According to LAK on r²SCAN geometries, an O atom (neighbours Ga at 1.82 Å (which has 4 O), In at 2.08 Å (4 O), In at 2.18 Å (6 O); 2.75 Å from the defect) at an O vacancy (charge +1; the missing O was bonded to 1 In, 1 Ga and 1 Zn; nearest metals In at 1.8 Å, Zn at 2.1 Å, Ga at 2.8 Å, In at 3.0 Å and Ga at 3.3 Å) in underdense amorphous InGaZnO4 of density 5.24 g/cm³ (remark: not checked against measurements; a learned potential made the glass; this form is never the stable one in HSE06) has an isotropic ¹⁷O hyperfine coupling of -50.6 MHz, a principal ¹⁷O hyperfine value (smallest in size) of -39.1 MHz, a principal ¹⁷O hyperfine value (middle in size) of -39.3 MHz and a principal ¹⁷O hyperfine value (largest in size) of -73.4 MHz.